First-principles data

Bi2Si3O9 (P63/m) was studied in hybrid DFT (HSE06), where its calculated widest DOS gap near the Fermi level E$_F$ equals 5.259 eV and its calculated energy gap between occupied and unoccupied states equals 5.259 eV.